DFT results

AgSiP (R3m) | r²SCAN+D4 | volume 20.3 Å3/atom
Ta$_4$NbMo (No. 38) | r²SCAN+SOC | volume 17.5 Å3/atom
NiAgCu$_3$ (No. 44), -1.5% biaxial strain in the (001) plane | r²SCAN | volume 12.3 Å3/atom
Al4N3P (P3m1) | PBEsol | volume 12.5 Å3/atom